Simulation summary

Nb₂Co₃Ag (Ama2, No. 40), (010) surface, thickness t = 4.1 Å / HSE06 (remark: doubtful: it includes the strain energy of another functional's geometry) / surface energy 0.76 J/m²